First-principles data

Formula & Space group & Functional & Near-Fermi-level density of states (DOS, window half-width ≈ 0.4 eV) [states/eV per atom] \\
\hline
Hf2CN & C2/m & DFT (PBEsol) & 0.204 \\